Simulation summary

rhombohedral BeHgZn2S4 (R3m, #160); GGA-PBEsol; enthalpy of formation: -0.65 eV per atom
orthorhombic SrZrO3 (Pmc21, #26); LDA; enthalpy of formation: -3.67 eV per atom [measured: SrZrO3 (Pnma): formation enthalpy = -1767.3 kJ/mol, or -3.6634 eV/atom (298 K)]
orthorhombic AgAu3Cu2Ga4 (Amm2, #38); HSE (remark: doubtful: it includes the strain energy of another functional's geometry); enthalpy of formation: -0.09 eV per atom
tetragonal Ti2Pd2In (P4/mbm, #127); LDA (remark: doubtful: it includes the strain energy of another functional's geometry); enthalpy of formation: -0.54 eV per atom
triclinic KNa2YBr3Cl3 (P1, #1); HSE; enthalpy of formation: -2.08 eV per atom
tetragonal CuAgTlAlS4 (I-4, #82); r2SCAN+D3(BJ) (remark: doubtful: it includes the strain energy of another functional's geometry); enthalpy of formation: -0.64 eV per atom
Pb2SnSeTe2 (P3m1); HSE; enthalpy of formation: -0.44 eV per atom
rhombohedral MgCu5 (R32, #155); BEEF-vdW (remark: doubtful: it includes the strain energy of another functional's geometry); enthalpy of formation: -0.01 eV per atom
tetragonal PtGaAl4 (I41/amd, #141); LDA (remark: doubtful: it includes the strain energy of another functional's geometry); enthalpy of formation: -0.49 eV per atom
CaO2 (Pa-3); GGA-PBEsol; enthalpy of formation: -2.04 eV per atom [measured: CaO2 (I4/mmm): formation enthalpy = -659.4 kJ/mol (298 K)]
monoclinic Zn5Hg3Se4Te4 (Cm, #8); MS1 (remark: doubtful: it includes the strain energy of another functional's geometry); enthalpy of formation: -0.39 eV per atom
Mg3Hf2TaN6 (C2/m); GGA-PBEsol; enthalpy of formation: -1.43 eV per atom
monoclinic Zr2Pt2TeS2Se5 (Pm, #6); vdW-DF-cx (remark: doubtful: it includes the strain energy of another functional's geometry); enthalpy of formation: -0.87 eV per atom
TaNb2 (Cmmm); LDA (remark: doubtful: it includes the strain energy of another functional's geometry); enthalpy of formation: 0.03 eV per atom
monoclinic Ca2GaAl2 (C2/m, #12); PET-OMat-S (machine-learned potential); enthalpy of formation: -0.34 eV per atom
CsRbI2Cl12 (R-3m); LDA; enthalpy of formation: -0.92 eV per atom
trigonal YZr3Al8 (P3m1, #156); GGA-PBEsol; enthalpy of formation: -0.53 eV per atom
YGaI4 (C2/m); rVV10; enthalpy of formation: -1.42 eV per atom
rhombohedral MgCd2Zn2Se5 (R3m, #160); LDA (remark: doubtful: it includes the strain energy of another functional's geometry); enthalpy of formation: -0.69 eV per atom
orthorhombic Pd2Ge3 (Pnma, #62); rVV10 (remark: doubtful: it includes the strain energy of another functional's geometry); enthalpy of formation: -0.23 eV per atom
rhombohedral VMoMnFeAl (R3m, #160); GGA-PBEsol; enthalpy of formation: -0.26 eV per atom
Mn3Fe4Co2Ni (Pmmm); PET-OMat-S (machine-learned potential); enthalpy of formation: 0.04 eV per atom
Au6In3Sb2 (P21/c); TM (remark: doubtful: it includes the strain energy of another functional's geometry); enthalpy of formation: -0.02 eV per atom
hexagonal Ta3S4 (P63/m, #176); LAK (remark: doubtful: it includes the strain energy of another functional's geometry); enthalpy of formation: -1.09 eV per atom
monoclinic HgTl2PbBr4 (C2/m, #12); GGA-PBEsol; enthalpy of formation: -0.81 eV per atom
tetragonal Ba4Sc2TaSnO12 (I4/mmm, #139); r2SCAN+D3(BJ)-ATM; enthalpy of formation: -3.17 eV per atom
Ta4Nb3 (P6/mmm); PET-MAD-S 1.6 (machine-learned potential); enthalpy of formation: 0.12 eV per atom
CoAgAl2 (I-4m2); HSE (remark: doubtful: it includes the strain energy of another functional's geometry); enthalpy of formation: 0.01 eV per atom
AlSiCN (P3m1); WC (remark: doubtful: it includes the strain energy of another functional's geometry); enthalpy of formation: -0.83 eV per atom
hexagonal Ga3Bi (P63/mmc, #194); PET-OMAD-S (machine-learned potential); enthalpy of formation: 0.08 eV per atom
tetragonal Pb4SnTe5 (I4/mmm, #139); LDA (remark: doubtful: it includes the strain energy of another functional's geometry); enthalpy of formation: -0.32 eV per atom
α-PbO2-type GeO2 (Pbcn); LDA; enthalpy of formation: -2.01 eV per atom [measured: GeO2 (phase not stated): formation enthalpy = -538 kJ/mol (298 K)]